Calculated properties

PBEsol gives CaAg₂In (space group Fm3̄m) (under 1.5 GPa) a mean atomic volume of 20.3 Å³ per atom.